Simulation summary

Hf3TaNb2C6 (space group P-3m1), neutral Hf vacancy (site 1 of 2), 36-atom cell
functional: DFT-PBE
average DOS within approximately ±0.4 eV of the Fermi level: 0.255 states/eV per atom

Si7C (space group P-43m)
functional: DFT-PBEsol
average DOS within approximately ±0.4 eV of the Fermi level: 0.104 states/eV per atom
enthalpy of mixing ΔH_mix with respect to pure Fd-3m carbon and Fd-3m silicon: 171.7 meV per atom

Ga3AlN2As2 (space group Cmm2), neutral Ga vacancy (site 2 of 2), 32-atom cell
functional: DFT-PBEsol
remark: doubtful
average DOS within approximately ±0.4 eV of the Fermi level: 0.186 states/eV per atom

Nb3Ti7Si6 (space group P-62m)
functional: WC
average DOS within approximately ±0.4 eV of the Fermi level: 0.860 states/eV per atom

MoWNb (space group P3m1), Pb dopant on a Nb site (Pb(Nb)), substituted fraction x = 1/9
functional: r2SCAN+SOC
average DOS within approximately ±0.4 eV of the Fermi level: 0.530 states/eV per atom

ordered Hf0.25Ti0.75N (space group Pmmm), P dopant on a N site (P(N)) (site 2 of 3), 25% P doping
functional: PW91
average DOS within approximately ±0.4 eV of the Fermi level: 0.465 states/eV per atom

MoSi4C5 (space group P3m1), N dopant on a C site (N(C)) (site 5 of 5), 5% N doping
functional: GFN1-xTB (tight binding)
average DOS within approximately ±0.4 eV of the Fermi level: 0.329 states/eV per atom

Ir (iridium)
functional: DFT-PBEsol
average DOS within approximately ±0.4 eV of the Fermi level: 0.865 states/eV per atom

WC-type tantalum(IV) carbide, Ti dopant on a Ta site (Ti(Ta)), substituted fraction x = 1/18
functional: DFT-r2SCAN
average DOS within approximately ±0.4 eV of the Fermi level: 0.696 states/eV per atom

ordered NbW0.5Mo0.5S4 (space group Pmm2), Bi dopant on a Nb site (Bi(Nb)) (site 1 of 2), 25% Bi doping
functional: rev-vdW-DF2
average DOS within approximately ±0.4 eV of the Fermi level: 0.430 states/eV per atom

Hf3CN2 (space group P2/m), S dopant on a N site (S(N)) (site 2 of 3), substituted fraction x = 1/8
functional: rSCAN
average DOS within approximately ±0.4 eV of the Fermi level: 0.257 states/eV per atom

RuNi3Si8 (space group Pm-3m), neutral missing Ni atom (v(Ni)), calculated in a cell of 24 atoms
functional: rSCAN
average DOS within approximately ±0.4 eV of the Fermi level: 0.233 states/eV per atom